a-InGaZnO4 (cooling rate 270 K/ps), Zn atom (bonded to 4 O; 2.56 Å from the defect) at interstitial H (charge -1; as a hydroxyl; nearest metals Zn at 2.6 Å, Zn at 2.7 Å, Zn at 2.8 Å, In at 2.9 Å and In at 3.3 Å) by LAK on r²SCAN geometries (remark: such values missed their lab check; a learned potential made the glass; metals trap two of the electrons, and in HSE06 such forms are almost never as stable as charge +1; includes a lasting rearrangement of the glass) → QCC C_Q for Zn-67 34.0 MHz